Computed values

B2GP-PLYP-D3(BJ)//ωB97X-D3(BJ) predicts that the gas-phase dissociative electron attachment e⁻ + Ta(NtBu)Br3 → Ta(NtBu)Br2 + Br⁻ (remark: not checked against measurements) has a reaction threshold energy from thermochemistry at 0 K of 1.19 eV.

CCSD(T)//ωB97X-D3(BJ) gives the gas-phase dissociative ionization e⁻ + SnH2 → SnH⁺ + H + 2 e⁻ (remark: not checked against measurements) a reaction threshold energy from thermochemistry at 0 K of 9.89 eV.

B2GP-PLYP-D3(BJ)//ωB97X-D3(BJ) gives the gas-phase ion-pair formation e⁻ + CH2(SiMe3)2 → CH2SiMe3⁻ + SiMe3⁺ + e⁻ (parent molecule: bis(trimethylsilyl)methane) (remark: not checked against measurements) a reaction threshold energy from thermochemistry at 0 K of 9.27 eV.

CCSD(T)//ωB97X-D3(BJ) gives the gas-phase ion-pair formation e⁻ + NiCpH → NiCp⁺ + H⁻ + e⁻ (remark: not checked against measurements) a reaction threshold energy from thermochemistry at 0 K of 8.97 eV.